{"formula": "D03 triiron silicide", "xc": "SevenNet-l3i5 (machine-learned potential)", "E_form [eV atom⁻¹]": -0.39, "experiment": "formation enthalpy = -93.8 kJ/mol (298 K)"}
{"formula": "TaSbS5", "sg": "I4mm", "xc": "r²SCAN", "remark": "doubtful: it includes the strain energy of another functional's geometry", "E_form [eV atom⁻¹]": -0.22}
{"formula": "Y2Ge2O5", "sg": "P-3m1", "xc": "PBE", "remark": "doubtful: it includes the strain energy of another functional's geometry", "E_form [eV atom⁻¹]": -2.11}
{"formula": "Li2Hf2O5", "sg": "P4/mmm", "xc": "LDA", "E_form [eV atom⁻¹]": -3.15}
{"formula": "ScVSi2S2", "sg": "P4mm", "xc": "PBEsol", "remark": "doubtful: it includes the strain energy of another functional's geometry", "E_form [eV atom⁻¹]": -1.00}
{"formula": "La3TiAl2O9", "sg": "Cmmm", "xc": "SevenNet-0 (machine-learned potential)", "E_form [eV atom⁻¹]": -3.29}
{"formula": "ScGe2SbSe5", "sg": "P3m1", "xc": "LDA", "remark": "doubtful: it includes the strain energy of another functional's geometry", "E_form [eV atom⁻¹]": -0.63}
{"formula": "HfV3O8", "sg": "C2/m", "xc": "r²SCAN", "remark": "doubtful: it includes the strain energy of another functional's geometry", "E_form [eV atom⁻¹]": -2.92}
{"formula": "ScCa2TaO6", "sg": "Pmm2", "xc": "r2SCAN+rVV10", "remark": "doubtful: it includes the strain energy of another functional's geometry", "E_form [eV atom⁻¹]": -3.42}
{"formula": "Hg5SeTe4", "sg": "R3m", "xc": "PET-OMAD-S (machine-learned potential)", "E_form [eV atom⁻¹]": -0.14}
{"formula": "YAP (yttrium monoaluminate)", "xc": "r²SCAN", "E_form [eV atom⁻¹]": -3.70, "experiment": "formation enthalpy = -1813.4 kJ/mol, or -3.7589 eV/atom (perovskite, 298 K)"}
{"formula": "NbPt3Se8", "sg": "P2/m", "xc": "PBE+D3(BJ)", "E_form [eV atom⁻¹]": -0.40}